Within r²SCAN, MnFe5Al6 (space group C2/m) is found to have an E_form of -0.20 eV/atom.

Within r2SCAN, for the best-conducting or the mean polarisation, tetragonal TbMn₄Al₈ (space group I4/mmm) (remark: above a zero of ε1 at 0.52 eV that is too damped to count) is found to have a lowest plasmon energy (best-conducting or mean polarization) of 17.00 eV.

Within r²SCAN, orthorhombic BiMg₂VO₆ (space group Pnma) is found to have a G-modulus of 43 GPa and an elastic modulus of 111 GPa.

Hg5O4Br2 (space group Ibam) was studied in r²SCAN, where its E_form equals -0.45 eV/atom.

Within r²SCAN, the tetragonal Sc₂TiIr₅B₂(311) surface (space group P4/mbm) is found to have a specific surface energy of 2.32 J m-2.

Within HSEsol, SrCa2CdO4 (space group Cmmm) is found to have a magnetic moment per atom of 0.00 μB per atom.

Within r2SCAN, from the Fermi surface, orthorhombic Mo₂RuB₂ (space group Pnnm) is found to have a mean free-carrier plasma frequency ωpl of 3.55 eV.

Ca2YAu3 (space group Cmmm) was studied in r2SCAN+rVV10, where its computed energy band gap equals 0.00 eV.

double perovskite Nd₂ZnIrO₆ was studied in r2SCAN with the gap of HSE06, with independent particles, where its film k at 193 nm equals 1.03, its refractive index n of the film at 193 nm equals 2.74 and its film thickness required to reach an optical density of 3 at 193 nm equals 99 nm.

Mn2VO5 (space group Pnma) was studied in HSE, where its computed energy band gap equals 1.17 eV.

Within r2SCAN+U, monoclinic Cu₂VO₅ (space group C2/m) (remark: the magnetic order is undecided) is found to have a largest site-resolved magnetic moment of 0.55 μ_B, a μ_0M_s of 0.11 T and an energetic preference for ferromagnetism over the lowest-lying alternative ordering of 0.0 meV per magnetic atom.

monoclinic Zn₃TeS₂ (space group Cc) was studied in derived from AMSET without the carriers' screening of phonons (r2SCAN's bands fitted to HSE06's, with spin-orbit coupling), and from the phonons' Boltzmann equation (r2SCAN), where its peak n-type ZT at 300 K with the calculated lattice thermal conductivity equals 0.0062.

Within Meep, on r2SCAN, eta-carbide Mo₃Mn₃C is found to have an image contrast of the mask's dense lines of 92.4 % and a mask ΔBF between two pitches of 9.0 nm.

Within GGA-PBEsol, Bi3Te4 (space group R-3m) is found to have an ω_log of 6.4 meV, a London magnetic penetration depth of the defect-free crystal of 57 nm, a coherence length ξ of the defect-free superconductor of 393 nm, a superconducting gap anisotropy on the Fermi surface of 32 % and a λ × mean-squared phonon energy of 50 meV².

Within r2SCAN+D3, monoclinic BiS₂ (space group C2/m) is found to have an energy of exfoliation of 29.8 meV/Å².

Within r²SCAN, NaCl-type ScSb is found to have a G-modulus of 41 GPa and an elastic modulus of 103 GPa.

tetragonal DyIr₂Si₂ (space group I4/mmm) was studied in r²SCAN (remark: 4f moments left out), where its magnetic moment per atom equals 0.00 μB per atom.

rhombohedral LuBiO₃ (space group R3c) was studied in r2SCANh, where its magnetic moment per atom equals 0.00 μB per atom.

Within Boltzmann equation in PBEsol, tetragonal Ba₃In₂O₆ (space group I4/mmm) (temperature: 300, grain: 20) is found to have a PBEsol-BTE average phonon linewidth normalized by frequency at 300 K of 11.58 %.

Within r2SCAN+rVV10, harmonic, monoclinic CaSc₂Te₄ (space group C2/m) is found to have a lowest Γ-point optical phonon frequency (r2SCAN, negative if imaginary) of 70 1/cm, a frequency of the top phonon branch at Γ at the r2SCAN level, ignoring LO-TO splitting of 256 1/cm, a lowest cell-doubling phonon frequency (r2SCAN, negative if imaginary) of 34 1/cm, a frequency of the most unstable phonon mode from r2SCAN (negative, or 0 if all modes are stable) of 0 1/cm, a maximum phonon frequency (r2SCAN) of 264 1/cm and an average phonon frequency (r2SCAN) of 132 1/cm.

Within r²SCAN, the orthorhombic HgSiN₂(011) surface (space group Pna2₁) (remark: may be polar) is found to have a specific surface energy of 1.63 J m-2.

Within HSE, hexagonal Ga₃AlSe₄ (space group P6₃mc) is found to have a double refraction at 193 nm calculated from HSE06 hybrid-functional bands of 0.154 and a refractive index n at 193 nm from the HSE06 band structure of 2.24.

monoclinic Cd₂As₃I (space group C2/c) was studied in Boltzmann equation in r2SCAN, where its relative coherence contribution to the lattice thermal conductivity at 300 K (BTE, r2SCAN) equals 6.54 %, its κph anisotropy ratio (max/min, 300 K, r2SCAN-BTE) equals 1.40, its minimum over directions of the lattice thermal conductivity κl at 300 K from r2SCAN Boltzmann transport equals 1.27 W/mK, its mean ratio of phonon line width to phonon frequency at 300 K (DFT-BTE, r2SCAN) equals 2.39 % and its r2SCAN direction-averaged lattice thermal conductivity κL at 300 K equals 1.51 W/mK.

Li2CeAs2 (space group P-3m1) (temperature: 300) was studied in Boltzmann equation in the hybrid HSE06, where its average κL at 300 K (HSE06, BTE) equals 12.04 W/mK, its lowest directional lattice thermal conductivity at 300 K from the Boltzmann transport equation with HSE06 equals 7.20 W/mK, its lattice thermal conductivity anisotropy ratio κ_max/κ_min at 300 K (BTE, HSE06) equals 2.01, its mean ratio of phonon linewidth to phonon frequency at 300 K from the Boltzmann equation with HSE06 force constants equals 0.89 % and its coherence (tunnelling) conductivity normalised to total κL at 300 K (HSE06 + BTE) equals 0.49 %.